Simulation summary

[harmonic transition-state theory on optB88-vdW//rev-vdW-DF2] elementary step SiHBr2* + * → SiHBr* + Br* on W(110) (remark: the same calculation in rev-vdW-DF2 missed its lab check on barriers): log10 k_f(200 °C) in s⁻¹ = 12.2, log10 k_f(300 °C) in s⁻¹ = 12.2, log10 k_f(400 °C) in s⁻¹ = 12.2, log10 of the reverse rate coefficient in s⁻¹ per surface site at 300 °C, for unit coverages of the reacting species = 3.1
[harmonic transition-state theory on optB88-vdW//rev-vdW-DF2] reaction AlH2(iPr-amd)* → AlH2* + iPr-amd* on Al-terminated Ni2Al3(10-11), iPr-amd: N,N'-diisopropylacetamidinate (remark: the same calculation in rev-vdW-DF2 missed its lab check on barriers): log10 k_f(200 °C) in s⁻¹ = 0.9, log10 k_f(300 °C) in s⁻¹ = 3.1, log10 k_f(400 °C) in s⁻¹ = 4.6, log10 of the reverse rate coefficient in s⁻¹ per surface site at 300 °C, for unit coverages of the reacting species = -1.2, log10 of the reaction probability per incident gas molecule at 300 °C = 0.0
[harmonic transition-state theory on rev-vdW-DF2] the reaction HI* → H* + I* on Ru(0001) precovered with 11.8 O per nm², 1.02 nm² cell (remark: this method missed its lab check on clean surfaces' barriers; the saddle is mainly another motion than the bond's breaking): log10 k_f(200 °C) in s⁻¹ = 11.2, log10 k_f(300 °C) in s⁻¹ = 11.5, log10 k_f(400 °C) in s⁻¹ = 11.8, log10 of the reverse rate coefficient in s⁻¹ per surface site at 300 °C, for unit coverages of the reacting species = 5.5
[harmonic transition-state theory on rev-vdW-DF2] reaction Rh(C2H4)2(acac)* → Rh(CH3C(O)CHC(CH2)O)(C2H4)2* + H* on Rh(111) precovered with 7.6 CO per nm², 1.57 nm² cell, acac: acetylacetonate (remark: this method missed its lab check on clean surfaces' barriers; may be too fast, as any rise to the separated fragments isn't counted): log10 k_f(200 °C) in s⁻¹ = 8.1, log10 k_f(300 °C) in s⁻¹ = 9.0, log10 k_f(400 °C) in s⁻¹ = 9.5